Calculated properties

am-HfO2 with 6.7 F per nm² of surface, ligand transfer F* + HCOOH → HCOO* + HF, which hands HCOO to a top Hf atom (originally bonded to 5 F and 1 O), 1.19 nm² cell by r2SCAN+rVV10 (remark: one patch of a glass that a learned potential made; the surface is metastable, as it has a lower form) -> length of the new O-Hf bond in the product 2.14 Å